DFT results

MACE-MPA-0 (machine-learned potential) gives Pd2Cd3HgAl2 (space group Pm) a G_Hill of 18.67 GPa, a Young's modulus (Voigt–Reuss–Hill average) of 50.30 GPa, a highest zone-center phonon frequency of the computed cell of 274.1 cm^-1, an alloy formation enthalpy from the Pm parent compounds PdCd2Al and PdHg2Al of 11.89 meV/atom, a ν (Hill average) of 0.347 and a polycrystalline longitudinal elastic wave velocity vl of 3.053 km s⁻¹.